Computed values

According to optPBE-vdW, Sc4CoPd2Zn (No. 166) has a ΔH_f of -0.65 eV per atom.